{"compound": "HfZrO4", "space_group": "Pc", "system": "+1% uniaxial strain along [001]", "method": "DFT-PBE", "maximum first-shell bond length around hafnium [Å]": 2.302, "mean transverse strain ε_trans [%]": -0.202}